Simulation summary

Within LAK on r2SCAN geometries, an O atom (bonded to 3 In; 4.00 Å from the defect) at an O vacancy (charge +2; the missing O was bonded to 1 In, 1 Ga and 2 Zn; nearest metals Ga at 2.2 Å, In at 2.4 Å, Zn at 2.7 Å, Zn at 2.9 Å and Ga at 3.3 Å) in a-InGaZnO4 obtained at a quenching rate of 270 K ps⁻¹ (remark: such values missed their lab check; a learned potential made the glass) is found to have an oxygen-17 quadrupolar coupling C_Q of 3.52 MHz.